We ran DFT (r2SCAN) on orthorhombic Ni4InSn7 in Amm2 and found that its density is 8.772 g cm⁻³, its average nearest-neighbor distance is 2.739 angstrom, its unit cell dimension a is 5.500 angstrom, its b-axis length is 9.046 angstrom, its unit-cell edge length c is 8.984 angstrom and its average distance d_avg from In to the 15 nearest atoms is 3.174 angstrom.
We ran DFT (r2SCAN) on orthorhombic Y2Ir2Cd in Immm and found that its density is 10.48 g cm⁻³, its average nearest-neighbor distance is 2.730 angstrom, its unit cell dimension a is 4.395 angstrom, its b-axis length is 5.918 angstrom, its unit-cell edge length c is 8.216 angstrom and its mean Cd-site bond distance (CN = 4) is 2.786 angstrom.
We ran DFT (r2SCAN) on GaAlBSb3 in C2221 and found that its density is 5.236 g cm⁻³, its average nearest-neighbor distance is 2.432 angstrom, its unit cell dimension a is 5.893 angstrom, its b-axis length is 17.45 angstrom, its unit-cell edge length c is 5.834 angstrom and its average distance from the Sb site to its first coordination shell is 2.326 angstrom.
When Cs2Se in Fm-3m is calculated with hybrid DFT (HSE06), the density is 3.790 g cm⁻³, the average nearest-neighbor distance is 3.661 angstrom, the unit cell dimension a is 8.454 angstrom and the mean Se-site bond distance (CN = 8) is 3.661 angstrom. Measurements on Cs2Se (phase not stated) find a density of 4.39 g/cm³ (pycnometric).
When tetragonal BaAgSi6 in P4/mmm is calculated with DFT (PBEsol), the density is 4.502 g cm⁻³, the average nearest-neighbor distance is 2.561 angstrom, the unit cell dimension a is 4.731 angstrom, the unit-cell edge length c is 6.817 angstrom and the mean Si-site bond distance (CN = 5) is 2.551 angstrom.
When tetragonal Na2BaSrP2 in P-4m2 is calculated with hybrid DFT (HSE06), the density is 2.994 g cm⁻³, the average nearest-neighbor distance is 3.093 angstrom, the unit cell dimension a is 5.073 angstrom, the unit-cell edge length c is 7.174 angstrom and the mean P-site bond distance (CN = 8) is 3.107 angstrom.
When CaZnPN in P4/nmm is calculated with DFT (r2SCAN), the density is 3.996 g cm⁻³, the average nearest-neighbor distance is 2.008 angstrom, the unit cell dimension a is 3.841 angstrom, the unit-cell edge length c is 8.476 angstrom and the mean Zn-site bond distance (CN = 4) is 2.413 angstrom.
We ran DFT (r2SCAN) on cubic Ti3PtN in Pm-3m and found that its density is 8.625 g cm⁻³, its average nearest-neighbor distance is 2.209 angstrom, its unit cell dimension a is 4.080 angstrom and its mean Ti-site bond distance (CN = 2) is 2.040 angstrom.
When rhombohedral Cd5S2Se3 in R-3m is calculated with DFT (r2SCAN), the density is 6.553 g cm⁻³, the average nearest-neighbor distance is 2.790 angstrom, the unit cell dimension a is 3.955 angstrom, the unit-cell edge length c is 48.44 angstrom and the mean Cd-site bond distance (CN = 6) is 2.797 angstrom.
We ran DFT (r2SCAN) on Ba4Mg4CuAg3 in I4mm and found that its density is 4.541 g cm⁻³, its average nearest-neighbor distance is 3.032 angstrom, its unit cell dimension a is 6.518 angstrom, its unit-cell edge length c is 17.79 angstrom, its average distance d_avg from Cu to the 4 nearest atoms is 2.757 angstrom and its average distance d_avg from Ag to the 4 nearest atoms is 2.882 angstrom.
When trigonal Mn2RuC6As6 in P-31m is calculated with DFT (r2SCAN), the density is 3.686 g cm⁻³, the average nearest-neighbor distance is 1.869 angstrom, the unit cell dimension a is 7.431 angstrom, the unit-cell edge length c is 6.901 angstrom and the average distance from the As site to its first coordination shell is 1.718 angstrom.
When orthorhombic Mg5OSe4 in Immm is calculated with DFT (r2SCAN), the density is 4.134 g cm⁻³, the average nearest-neighbor distance is 2.534 angstrom, the unit cell dimension a is 3.646 angstrom, the b-axis length is 5.315 angstrom, the unit-cell edge length c is 18.80 angstrom and the mean O-site bond distance (CN = 6) is 2.441 angstrom.
When orthorhombic Mg3CaO4 in Cmmm is calculated with DFT (r2SCAN), the density is 3.512 g cm⁻³, the average nearest-neighbor distance is 2.149 angstrom, the unit cell dimension a is 6.195 angstrom, the b-axis length is 8.747 angstrom, the unit-cell edge length c is 3.089 angstrom and the mean Mg-site bond distance (CN = 6) is 2.162 angstrom.
When stannite BeCu2SnSe4 is calculated with DFT (r2SCAN), the density is 5.508 g cm⁻³, the average nearest-neighbor distance is 2.340 angstrom, the unit cell dimension a is 5.524 angstrom, the unit-cell edge length c is 11.28 angstrom and the mean Se-site bond distance (CN = 4) is 2.414 angstrom.
We ran DFT (r2SCAN) on LiYAuIn in F-43m and found that its density is 8.526 g cm⁻³, its average nearest-neighbor distance is 2.954 angstrom, its unit cell dimension a is 6.822 angstrom and its mean In-site bond distance (CN = 8) is 2.954 angstrom.
We ran DFT (r2SCAN) on Pb2ScNbO6 in P4/mmm and found that its density is 7.982 g cm⁻³, its average nearest-neighbor distance is 2.145 angstrom, its unit cell dimension a is 4.062 angstrom, its unit-cell edge length c is 8.171 angstrom and its mean Sc-site bond distance (CN = 6) is 2.066 angstrom.
When monoclinic CsK3Au2P2 in Pm is calculated with DFT (r2SCAN), the density is 4.869 g cm⁻³, the average nearest-neighbor distance is 2.898 angstrom, the unit cell dimension a is 6.175 angstrom, the b-axis length is 6.347 angstrom, the unit-cell edge length c is 6.437 angstrom and the β angle of the conventional unit cell is 107.4 °.
We ran DFT (r2SCAN) on monoclinic Li4HfPtO6 in C2 and found that its density is 7.200 g cm⁻³, its average nearest-neighbor distance is 2.062 angstrom, its unit cell dimension a is 5.176 angstrom, its b-axis length is 9.014 angstrom, its unit-cell edge length c is 5.189 angstrom and its β angle of the conventional unit cell is 108.6 °.
We ran DFT (r2SCAN) on Ga3AlP2Sb2 in Amm2 and found that its density is 4.608 g cm⁻³, its average nearest-neighbor distance is 2.468 angstrom, its unit cell dimension a is 4.099 angstrom, its b-axis length is 8.189 angstrom, its unit-cell edge length c is 11.63 angstrom and its mean Sb-site bond distance (CN = 4) is 2.604 angstrom.
When orthorhombic strontium carbonate in Imm2 is calculated with hybrid DFT (HSE06), the density is 3.532 g cm⁻³, the average nearest-neighbor distance is 1.530 angstrom, the unit cell dimension a is 3.849 angstrom, the b-axis length is 6.919 angstrom, the unit-cell edge length c is 5.213 angstrom and the mean Sr-site bond distance (CN = 10) is 2.718 angstrom. Measurements on SrCO3 (strontianite, Pnma) find a density of 3.76 g/cm³ (given as specific gravity).
We ran DFT (r2SCAN) on triclinic Mg4Cd2TeSe5 in P1 and found that its density is 4.141 g cm⁻³, its average nearest-neighbor distance is 2.604 angstrom, its unit cell dimension a is 7.012 angstrom, its b-axis length is 7.459 angstrom, its unit-cell edge length c is 7.471 angstrom and its average distance d_avg from Te to the 4 nearest atoms is 2.785 angstrom.
When orthorhombic Ba2ZnGe in Amm2 is calculated with DFT (r2SCAN), the density is 4.985 g cm⁻³, the average nearest-neighbor distance is 3.051 angstrom, the unit cell dimension a is 4.502 angstrom, the b-axis length is 4.854 angstrom, the unit-cell edge length c is 12.58 angstrom and the mean Zn-site bond distance (CN = 2) is 2.648 angstrom.
We ran DFT (r2SCAN) on tetragonal Hf2TiRh3 in P4/mmm and found that its density is 12.09 g cm⁻³, its average nearest-neighbor distance is 2.742 angstrom, its unit cell dimension a is 3.096 angstrom, its unit-cell edge length c is 10.23 angstrom and its mean Hf-site bond distance (CN = 14) is 2.995 angstrom.
We ran DFT (r2SCAN) on trigonal Nb3Ta2Mo4 in P-3m1 and found that its density is 11.26 g cm⁻³, its average nearest-neighbor distance is 2.743 angstrom, its unit cell dimension a is 4.555 angstrom, its unit-cell edge length c is 8.407 angstrom and its mean Ta-site bond distance (CN = 14) is 2.977 angstrom.
We ran DFT (r2SCAN) on TiRuSi2 in Pmn21 and found that its density is 6.168 g cm⁻³, its average nearest-neighbor distance is 2.454 angstrom, its unit cell dimension a is 3.814 angstrom, its b-axis length is 6.008 angstrom, its unit-cell edge length c is 4.820 angstrom and its mean Ru-site bond distance (CN = 7) is 2.483 angstrom.
When cubic Ba4Te3O in Pm-3m is calculated with DFT (r2SCAN), the density is 4.930 g cm⁻³, the average nearest-neighbor distance is 3.418 angstrom, the unit cell dimension a is 6.835 angstrom and the mean O-site bond distance (CN = 6) is 3.418 angstrom.
We ran DFT (r2SCAN) on rhombohedral In2Ga3Al2Sb7 in R3m and found that its density is 5.179 g cm⁻³, its average nearest-neighbor distance is 2.691 angstrom, its unit cell dimension a is 4.431 angstrom, its unit-cell edge length c is 76.09 angstrom and its mean Sb-site bond distance (CN = 4) is 2.716 angstrom.
We ran r²SCAN+rVV10 on tetragonal AuAlSe2 in P-4m2 and found that its density is 6.980 g cm⁻³, its average nearest-neighbor distance is 2.598 angstrom, its unit cell dimension a is 4.005 angstrom, its unit-cell edge length c is 5.664 angstrom and its mean Au-site bond distance (CN = 8) is 2.715 angstrom.
When hexagonal Ni4SiAs3 in P-6m2 is calculated with DFT (r2SCAN), the density is 7.414 g cm⁻³, the average nearest-neighbor distance is 2.395 angstrom, the unit cell dimension a is 3.565 angstrom, the unit-cell edge length c is 9.924 angstrom and the mean Si-site bond distance (CN = 6) is 2.379 angstrom.
When tetragonal dihafnium nitride in I41/amd is calculated with DFT (r2SCAN), the density is 13.21 g cm⁻³, the average nearest-neighbor distance is 2.215 angstrom, the unit cell dimension a is 4.458 angstrom, the unit-cell edge length c is 9.385 angstrom and the min. NN distance for Hf is 2.215 angstrom.
When monoclinic Ba3SrHf2Se6S2 in C2 is calculated with DFT (r2SCAN), the density is 5.048 g cm⁻³, the average nearest-neighbor distance is 2.630 angstrom, the unit cell dimension a is 11.23 angstrom, the b-axis length is 7.899 angstrom, the unit-cell edge length c is 10.35 angstrom and the β angle of the conventional unit cell is 91.31 °.
When rhombohedral indium(II) telluride in R3m is calculated with r²SCAN+D3(BJ), the density is 5.595 g cm⁻³, the average nearest-neighbor distance is 2.814 angstrom, the unit cell dimension a is 4.318 angstrom, the unit-cell edge length c is 26.74 angstrom and the mean Te-site bond distance (CN = 3) is 2.848 angstrom. As measured, InTe (I4/mcm) has a density of 6.29 g/cm³ (298 K).